Simulation summary

SCAN run on MgSc2HfO6 (space group R3, #146) (remark: doubtful) finished: harmonic mean of the directional hole effective masses = 2.675 m_0
MVS run on OsO4 (space group I-42m, #121), external pressure of 4 GPa finished: harmonic mean of the directional hole effective masses = 3.733 m_0
MVS run on Li2O (space group Pnma, #62), external pressure of 8 GPa finished: harmonic mean of the directional hole effective masses = 1.519 m_0
PBEsol run on Li2HgGeS2Se2 (space group Fmm2) (remark: doubtful) finished: harmonic mean of the directional hole effective masses = 0.476 m_0
HSE06+D3(BJ) run on C4H6 (space group C2/m, #12), -2.25% biaxial strain in (001), no Poisson relaxation (remark: doubtful) finished: harmonic mean of the directional hole effective masses = 1.166 m_0
rVV10 run on C26H18N4Ni (space group Cmc21, #36), external pressure of 4.5 GPa (remark: doubtful: the cell isn't fully relaxed) finished: harmonic mean of the directional hole effective masses = 2.338 m_0
r2SCAN run on Ti3Pd3GeSi2 (space group Imm2, #44) finished: harmonic mean of the directional hole effective masses = 0.823 m_0, median optical transition energy = 2.695 eV
r2SCAN run on LiCuAl2Se2S2 (space group C2, #5) (remark: doubtful) finished: harmonic mean of the directional hole effective masses = 1.336 m_0
rVV10 run on C7H4NiO2S7 (space group C2/c, #15), external pressure of 1 GPa (remark: doubtful) finished: harmonic mean of the directional hole effective masses = 5.280 m_0
r2SCAN run on post-perovskite MgGeO3 (space group Cmcm, #63), external pressure of 2 GPa finished: harmonic mean of the directional hole effective masses = 1.666 m_0
GLLB-SC run on CuAlTe2 (space group I-42d, #122), -2.25% uniaxial deformation along [001], cell otherwise fixed finished: harmonic mean of the directional hole effective masses = 0.318 m_0
PBEsol+D3(BJ) run on Cu2CdSiS2Se2 (space group C2), +1.5% shear strain between [100] and [010] finished: harmonic mean of the directional hole effective masses = 0.335 m_0
rVV10 run on S2As2O9 (space group P21/c, #14), external pressure of 1.5 GPa finished: harmonic mean of the directional hole effective masses = 2.158 m_0
LDA run on Se2S (space group P1) (remark: doubtful) finished: harmonic mean of the directional hole effective masses = 2.007 m_0
PBEsol run on chalcopyrite AgGaTe2, -1% [110] uniaxial strain (remark: doubtful: the gap is so narrow that the bands may be inverted) finished: harmonic mean of the directional hole effective masses = 0.082 m_0
GLLB-SC run on cubic perovskite SrSnO3 (remark: doubtful) finished: harmonic mean of the directional hole effective masses = 1.306 m_0
r2SCAN run on ordered Zr0.75Ti0.25O2 (space group Pmm2, #25) finished: harmonic mean of the directional hole effective masses = 1.611 m_0
MS0 run on CsBr (space group Pm-3m, #221), in the unit cell of TlBr finished: harmonic mean of the directional hole effective masses = 0.906 m_0
r2SCAN run on C2H6N10S2 (space group P-1) finished: harmonic mean of the directional hole effective masses = 1.542 m_0
mTASK run on ordered PbS0.5Te0.5 (space group I-42d, #122) (remark: doubtful) finished: harmonic mean of the directional hole effective masses = 0.675 m_0
PBEsol run on Sc6WO12 (space group R-3, #148), external pressure of 3 GPa finished: harmonic mean of the directional hole effective masses = 1.135 m_0
r2SCAN run on CuFeBr2I2 (space group P1, #1), +2% biaxial strain in (001), no Poisson relaxation (remark: doubtful) finished: harmonic mean of the directional hole effective masses = 2.011 m_0
rVV10 run on SbSe2 (space group C2/m), +1% biaxial strain in the (001) plane finished: harmonic mean of the directional hole effective masses = 0.196 m_0, elastic strain energy = 1.432 meV/atom, mean in-plane stress σ∥ (positive = tensile) = 0.827 GPa
r2SCAN+D3(BJ) run on Ge2H6O2S (space group Cmcm, #63) finished: harmonic mean of the directional hole effective masses = 1.442 m_0
PBEsol run on In4Ga2AlP7 (space group R3m), -0.5% uniaxial strain along [1-100] finished: harmonic mean of the directional hole effective masses = 0.188 m_0, elastic strain energy = 0.195 meV/atom, σ (uniaxial, tension positive) = -0.502 GPa
PBEsol run on Pb5SnS3Te3 (space group P3m1, #156), +2.4% uniaxial deformation along [0001], cell otherwise fixed (remark: doubtful: the gap is so narrow that the bands may be inverted) finished: harmonic mean of the directional hole effective masses = 0.217 m_0
r2SCAN run on SnGe2SiSe8 (space group P-4, #81) (remark: doubtful) finished: harmonic mean of the directional hole effective masses = 0.535 m_0
M11-L run on Ge2PN3 (space group P21) finished: harmonic mean of the directional hole effective masses = 0.619 m_0, median optical transition energy = 4.571 eV
r2SCAN+D3(BJ) run on LuI3 (space group P63/m, #176), under +3.6% shear between [0001] and [11-20] finished: harmonic mean of the directional hole effective masses = 0.487 m_0, elastic strain energy = 1.465 meV/atom, shearing stress (τ) = 0.294 GPa
WC run on Ag2SiSe3 (space group Cmc21) finished: harmonic mean of the directional hole effective masses = 0.674 m_0
mBJ run on Pb2ScBiO6 (space group R-3, #148) (remark: doubtful) finished: harmonic mean of the directional hole effective masses = 1.367 m_0
WC run on Ba2CaSb2 (space group P-3m1, #164) (remark: doubtful: the gap is so narrow that the bands may be inverted) finished: harmonic mean of the directional hole effective masses = 0.245 m_0